Computed values

compound; space group; case; functional; remark; result
F atom loss from gas-phase TiH2F2⁻ to give TiH2F⁻; -; -; ωB97M-V//ωB97X-D3(BJ); not checked against measurements; ΔE_diss(0 K) 6.64 eV
monoclinic Ga2O3; -; Cu replacing Ga (Cu(Ga)), charge +1, spin 3/2, on the Ga site with 6 O at a mean 2.00 Å, about Cs symmetry, nucleus: O with 3 Ga at 1.86 to 2.08 Å and 1 Cu at 2.03 Å, 2.03 Å from the atom with the most spin, mean of 2 alike; HSE06; -; l = 1 component of the spin population in the atom's PAW sphere 0.111 electrons
one Pt atom on suspended single-layer 1H-WSe2 with two adjacent Se2 double vacancies, each an empty column; -; at its landing site; r²SCAN+rVV10; this method missed its lab check; normal distance to the central plane of the 2D layer 1.91 angstrom
the reaction AlH(CH3)2* → AlH(CH3)* + CH3* on Al/Rh-terminated RhAl(110); -; -; RPBE//rev-vdW-DF2; "a bond is so stretched that an adsorbate may be little more than its pieces; only an estimate, as no saddle converged"; reaction barrier measured from the adsorbed reactant 0.38 eV
initially bare Cu(110), after adsorbing 11.2 O per nm²; -; removal of one surface atom as CuO(g), 0.72 nm² cell; r²SCAN+rVV10; "not checked against measurements; a rebuilt layer, which a real surface needn't reach; an upper bound; r2SCAN+rVV10's magnetism here may be an artefact"; removal energy of the most easily removed site found, with surface species providing any ligands 6.40 eV
cubic AlRu; Pm-3m; [001]-oriented step edge on the (110) face, non-reconstructed, one atomic layer in height; RPBE on rescaled PBEsol geometries; "not checked against measurements; fitted to a few narrow terraces"; step-step repulsion strength A (energy per length A/w² at step spacing w) 717 meV Å
AlCl3 adsorbate on Si(111) with a complete Si–H termination layer; -; adsorbed as the whole molecule, 0.87 per square nanometre; r²SCAN+rVV10; not checked against measurements; adsorption energy per half Al2Cl6 molecule consumed, free Al2Cl6 as reference 0.10 eV
amorphous mixed oxide of indium, gallium and zinc in the atomic proportions 4:1:1; -; "Zn atom (bonded to 4 O; 3.16 Å from the defect) at interstitial H (charge -1; as H on metal; nearest metals In at 1.9 Å, In at 2.2 Å, In at 2.5 Å, In at 2.6 Å and Zn at 3.2 Å)"; r²SCAN; "not checked against measurements; a learned potential made the glass; usually not the lowest form at this charge; includes a lasting rearrangement of the glass; without the cell's charged background, about 0.2 eV higher per unit of positive charge; with the core hole its sign may differ"; "initial-state Zn 1s binding energy relative to the average for zinc in the defect-free film -0.36 eV; initial-state Zn 1s core-level shift (CLS) from the same atom's binding energy in the pristine structure -0.30 eV"
tantalum segregated at the Cu(111)∥Ru(0001) coincidence interface; -; areal solute density 1/0.72 nm⁻², commensurate 13:12 surface cells, θ = 16.1°, ε(Ru) = -2.7%, -2.7%; PBEsol; "the same calculation in r2SCAN missed its lab check; an idealized interface, with no sites tried inside the Ru; the conductor would break within itself first"; Rice-Wang embrittlement energy per solute atom, signed negative for embrittlers and positive for cohesion enhancers, solute ending up on the Ru fracture surface 0.82 eV
low-density non-crystalline InGaZnO4 (mass density 5.53 g/cm³); -; "O atom (neighbours Ga at 1.82 Å (which has 4 O), Zn at 2.04 Å (5 O), In at 2.20 Å (5 O), Zn at 2.23 Å (3 O); 2.74 Å from the defect) at interstitial H (charge -1; as H on metal; nearest metals Zn at 1.6 Å, Zn at 2.0 Å, Zn at 2.6 Å, Ga at 3.1 Å and Ga at 3.2 Å)"; LAK on r²SCAN geometries; "such values missed their lab check; a learned potential made the glass; usually not the lowest form at this charge"; "C_Q (e²qQ/h) of ¹⁷O -4.06 MHz; η_Q 0.75"
orthorhombic AlZr; Cmcm; Al vacancy defect (Vac(Al)); RPBE; the same calculation in r2SCAN missed its lab check on diffusion in compounds; "migration energy along a 1.92 eV; total activation enthalpy of diffusion along [100], ΔH_f + ΔH_m, at stoichiometry and 300 °C 3.92 eV; c-axis migration barrier 0.95 eV; c-axis diffusion activation energy Q, E_f + E_m, stoichiometric composition at 300 °C 2.94 eV"
fluorine-on-oxygen substitutional defect in amorphous indium-gallium-zinc oxide (In:Ga:Zn molar ratio of 1:3:6); -; charge -1, as a fluoride ion, with two electrons trapped near it, with F bonded to Ga at 1.95 Å, Zn at 1.98 Å; r²SCAN; "a learned potential made the glass; in a larger cell the conduction band may take its electrons"; "highest harmonic wavenumber of the defect with the host atoms frozen 440 cm-1; Bader charge of that F -0.80 e"
P6₃mc phase of ZnO with 1.39% of its zinc atoms replaced by germanium (5.9×10²⁰ cm⁻³); -; regularly spaced neutral dopants, constrained to the pristine r2SCAN cell, no SO coupling; TASK on r²SCAN geometries; not checked against measurements; "Fermi energy measured from the bottom of the conduction band for rigid filling of the undoped host bands with as many electrons 1.139 eV; N(E_F) of the undoped host with rigid bands filled to the same electron concentration 2e+21 per eV per cm³"
reaction Ni(dmap)2* → Ni(dmap)* + dmap* on Ni-terminated δ-Ni2Si(100) (axes b < a < c); -; dmap: 1-dimethylamino-2-propoxide; RPBE//rev-vdW-DF2; DFT didn't follow the whole path; "reaction barrier measured from the adsorbed reactant 0.52 eV; apparent activation barrier, referenced to the gas-phase reactant 0.14 eV"
amorphous HfO2 with 6.7 OH per nm²; -; "reaction O-H* + Hf(OtBu)4 → O-Hf(OtBu)3* + tBuOH (Hf(OtBu)4 = tetrakis(tert-butoxo)hafnium) at a full inhibitor layer of bis(dimethylamino)dimethylsilane (bound by SiMe2(NMe2)2 + H* → SiC4H12N* + C2H7N; 1.7 per nm²), less one molecule per cell,, 1.19 nm² cell, gas at 10 Pa"; transition-state theory on rev-vdW-DF2//r²SCAN+rVV10; "not checked against measurements; one patch of a glass that a learned potential made; with estimated vibrations"; "log10 of the rate constant of the reverse reaction in s⁻¹ at 250 °C 11.0; log10 of the reaction probability per surface collision at 250 °C -5.5"
non-crystalline SiO2 with 4.1 surface OH groups per square nanometer; -; "MoO2Cl2 adsorbed on a full inhibitor layer of butanoic acid (bound by nPrCOOH + OH* → C4H7O2* + H2O; 3.4 per nm²), less one molecule per cell,, A = 1.45 nm² per cell"; transition-state theory on rev-vdW-DF2//r²SCAN+rVV10; "not checked against measurements; one patch of a glass that a learned potential made; the slab has a lower form; with estimated vibrations"; log10 of the first-order rate constant for molecular desorption in s⁻¹ at 250 °C 11.9
SiF3–CH3 + HF·H3O⁺ (aqueous Si–C cleavage, low-k OSG cluster model); -; associative route in 1 M pre-associated etchant with 3 extra explicit solvent waters; LC-ωPBE-D3(BJ)/SMD//B3LYP-D4; this method missed its lab check; "Gibbs free energy barrier at 25 °C (largest rise from the reactants or any preceding minimum) 155.3 kJ/mol; log10 of the Eyring rate constant per bond (s⁻¹) at 25 °C and 1 M preassociated etchant -14.4"
GaAl7N8; Cm; La on Ga's site, an ordered alloy, with the pure elements as reservoirs; HSE06; "a hybrid suits this metal reservoir poorly; not checked against measurements"; "midgap formation energy 1.55 eV; ground-state defect charge for E_F − E_V = E_g/2 0.00 e; E_form at the VBM (q = +1) 0.93 eV; E_form at the VBM (q = 0) 1.55 eV"
hexagonal Rh6SrAs4; P-6m2; relaxed using the r2SCAN functional; r²SCAN+SOC + Boltzmann transport with a constant mean free path; "the same calculation in r2SCAN missed its lab check; a component's sign depends on the scattering that is assumed"; "ordinary low-field Hall coefficient R_H for B ∥ a at 295 K (negative for electrons) -1.25 ×10⁻¹⁰ m³/C; ordinary part of the weak-field Hall coefficient at 295 K for H//c (R_H < 0 if electron-like) 0.702 ×10⁻¹⁰ m³/C; ordinary R_H at 295 K (low-field limit, directional average, negative if electron-like) -0.601 ×10⁻¹⁰ m³/C"
hexagonal AlTi2N; P6_3/mmc; W diffusion via vacancies, on the Al sublattice, in a pair with one Al vacancy; optB86b-vdW on r²SCAN geometries; "the same calculation in r2SCAN missed its lab check; diffusion in real samples may be far faster"; diffusion activation energy at the equilibrium vacancy concentration, bulk Al reference 4.11 eV
niobium substituted for tantalum at the 180° domain wall on the (11-20) plane of LiTaO3 (space group R3c); -; Y domain wall, defect in charge state 0 at fractional (0, 0, 0) of the non-polar rhombohedral parent cell, 81 Å² of wall area per defect; r²SCAN+rVV10; not checked against measurements; "E_b to the domain wall (positive if attractive) -0.008 eV; defect energy offset between the two domains, magnitude 0.000 eV"
wet-etch reaction in which aqueous NH2O⁻ breaks the Si-Si bond of silicon modeled as a Si(SiH3)(OH)2-SiH3 cluster; -; 3 additional explicit H₂O, etchant at 1 mol L⁻¹, associative reaction path; r²SCAN-D4/SMD//B3LYP-D4; this method missed its lab check; "free energy of the pre-reaction complex with respect to the isolated reactants at 25 °C -32.0 kJ/mol; ΔG_TS1 relative to the sum of the isolated reactants (Si–O bond making, T = 25 °C) 4.0 kJ/mol; ΔG of the first intermediate (adduct) vs. separated reactants at 25 °C -3.7 kJ/mol; ΔG‡ of TS2 (Si–Si scission, 25 °C) measured from the separated reactants 2.5 kJ/mol; Gibbs energy of the 2nd intermediate with respect to the infinitely separated reactants at 25 °C (bond ruptured, new group attached to the centre) -19.3 kJ/mol; Gibbs energy ΔG of transition state 3 (hydrogen transfer step) with respect to infinitely separated reactants at 25 °C -23.1 kJ/mol"
amorphous mixed oxide of indium, gallium and zinc in the atomic proportions 10:1:1; -; "O atom (bonded to 3 In; 2.93 Å from the defect) at an O vacancy holding one H (charge +1; as H on metal; the missing O was bonded to 3 In; nearest metals In at 1.8 Å, In at 2.2 Å, In at 2.3 Å, In at 3.2 Å and In at 3.6 Å)"; HSE06 on r²SCAN geometries; "such values missed their lab check; a learned potential made the glass"; C_Q (e²qQ/h) of ¹⁷O 6.16 MHz
reaction CH3C(C)C(CH)CH3* + O* → CH3C(C)C(C)CH3* + OH* on the Ru(0001) surface; -; -; r²SCAN+rVV10//rev-vdW-DF2; not checked against measurements; reaction energy E_rxn, non-interacting separate adsorbates 0.51 eV